formula & case & theory & remark & zinc-67 quadrupolar coupling C_Q [MHz] \\
\hline
amorphous InGaZnO4 & Zn atom (bonded to 4 O; 3.84 Å from the defect) at interstitial H (charge +1; as a hydroxyl; nearest metals Ga at 2.4 Å, Zn at 2.6 Å, Ga at 2.6 Å, Ga at 3.1 Å and Zn at 3.1 Å) & LAK on r2SCAN geometries & such values missed their lab check; a learned potential made the glass & 15.9 \\